At the r2SCAN+rVV10 on r2SCAN geometries level, (111) cleavage through a layer of substitutional Al on Cu sites in Cu in Fm-3m (9.04 Al atoms/nm² (1 per 2 primitive surface cells), charge-neutral supercell, cleaved between atomic layers 2.06 Å apart) (remark: the same calculation in r2SCAN missed its lab check) shows a change in the relaxed work of separation per Al atom (its segregation energy from the crystal to the new surface, negative if it embrittles) of -0.32 eV and a relative change in the relaxed work of separation (from the pure crystal's) of -12.5 %.
According to DD-r2SCAN, a nearest-neighbor V_{O}–V_{O} pair in low quartz (SiO2) (spin state with total moment 0 μB for defect charge 0 and 1 μB for defect charge -1, metastable form of the defect at charge 0) (remark: such values missed their lab check) has a relaxation energy (charge 0, from the geometry of charge -1) of 1.38 eV, a Huang Rhys factor (charge 0, from the geometry of charge -1) of 48, an effective phonon energy (charge 0, along the 0/-1 configuration coordinate) of 23 meV, a relaxation energy (charge -1, from the geometry of charge 0) of 1.47 eV, a Huang Rhys factor (charge -1, from the geometry of charge 0) of 48 and an effective phonon energy (charge -1, along the 0/-1 configuration coordinate) of 25 meV.